1. monoclinic cesium barium strontium bromide (Cs₂BaSrBr₆) (P2₁/c, No. 14): r²SCAN+rVV10 electron effective mass along [010] 0.37 m_e, conduction-band effective mass normal to that direction 0.38 m_e
2. tetragonal TaMnRh₂ intermetallic (I4/mmm, No. 139): r2SCAN density of states at the Fermi energy including spin-orbit interaction 0.19 per eV per atom, cohesive energy including spin-orbit coupling 5.88 eV per atom